First-principles data

Task: estimate the HSE06 result for the C_Al-Mg_Al associate in α-alumina (charge +1, spin 1/2, about C1 symmetry, nucleus: Al with 6 O at 1.82 to 1.99 Å, 1.82 Å from the atom with the most spin) (remark: the isotropic part lacks core polarization).
Answer: ²⁷Al principal hyperfine constant Aii (smallest in magnitude) -24.8 MHz, aluminum-27 A-tensor principal value ranked second by magnitude -28.5 MHz and aluminum-27 A-tensor principal value with the largest magnitude -29.4 MHz

Q: What does HSE06 give for Ca on Al's site next to Mg on Al's site in wurtzite AlN (space group P63mc) (charge +1, spin 3/2, about Cs symmetry, nucleus: Al with 4 N at 1.86 to 1.91 Å, 3.91 Å from the atom with the most spin, mean of 2 alike) (remark: a state with opposed spins is lower; the ground state is unsure; the isotropic part lacks core polarization)?
A: The ²⁷Al principal hyperfine constant Aii (smallest in magnitude) is -8.67 MHz, the aluminum-27 A-tensor principal value ranked second by magnitude is -9.53 MHz and the aluminum-27 A-tensor principal value with the largest magnitude is -9.72 MHz.